MgY3Cu8 (space group Cm), neutral Y vacancy (next to 12 Cu, 1 Mg and 3 Y), 36-atom cell, from the pure elements
functional: PET-OMAD-S (machine-learned potential)
formation energy: 0.8 eV

hexagonal GaMnLa3Se7 (space group P6_3), neutral Se vacancy defect (site 2 of 3), 24-atom cell, from the pure elements
functional: SevenNet-0 (machine-learned potential)
remark: not the ground state
formation energy: 2.3 eV

tetragonal CuRh9Ti2 (space group P4/mmm), neutral Cu vacancy defect, 48-atom cell, from the pure elements
functional: PET-OMAD-S (machine-learned potential)
formation energy: 1.7 eV

orthorhombic MgRb2CsBr5 (space group Immm), neutral Rb on the Cs site, 36-atom cell, from the pure elements
functional: PET-OMat-S (machine-learned potential)
formation energy: 0.2 eV

Ru5Rh (space group C2/m), neutral Ru vacancy (site 3 of 5), 36-atom cell, Rh-rich
functional: PET-OMat-S (machine-learned potential)
formation energy: 2.5 eV

tetragonal RuSc4Mg3 (space group P4/mmm), neutral H interstitial, 32-atom cell, from the pure elements
functional: MACE-MPA-0 (machine-learned potential)
formation energy: -0.6 eV

tetragonal NbGaBa2O6 (space group P4/mmm), neutral Ba vacancy defect, 30-atom cell, from the pure elements
functional: MACE-MPA-0+D3(BJ) (machine-learned potential)
formation energy: 8.3 eV

tetragonal ScYAs2O8 (space group I-4m2), neutral As on the Sc site, 48-atom cell, from the pure elements
functional: HSE06
formation energy: 8.5 eV

cubic ZnSr3N (space group Pm-3m), neutral Zn vacancy defect, 35-atom cell, from the pure elements
functional: rev-vdW-DF2
remark: doubtful: it includes the strain energy of another functional's geometry
formation energy: 0.7 eV

WMo (space group R3), neutral W-on-Mo antisite (14-fold site), 32-atom cell, Mo-rich
functional: PET-MAD-S 1.6 (machine-learned potential)
formation energy: -0.3 eV

rhombohedral TlAsTe2 (space group R3m), neutral As on the Te site (site 2 of 2), 28-atom cell, from the pure elements
functional: PET-OMAD-S (machine-learned potential)
formation energy: 0.5 eV

hexagonal CoZrC (space group P-62m), neutral C vacancy defect (9-fold site), 27-atom cell, from the pure elements
functional: PBEsol
formation energy: 1.5 eV

Rb2WClBr5 (space group I4mm), neutral Br vacancy (site 1 of 2), 36-atom cell, from the pure elements
functional: HSE06
remark: doubtful: it includes the strain energy of another functional's geometry
formation energy: 2.5 eV

KSe (space group P-62m), neutral K vacancy (site 1 of 2), 36-atom cell, K-rich
functional: r²SCAN
formation energy: 3.1 eV

cubic GaYF6 (space group Fm-3m), neutral Y vacancy defect, 32-atom cell, from the pure elements
functional: vdW-DF2
remark: doubtful: it includes the strain energy of another functional's geometry
formation energy: 20.8 eV

CuRh2Sn2 (space group Pmma), neutral Sn interstitial, 30-atom cell, from the pure elements
functional: r²SCAN
formation energy: 1.0 eV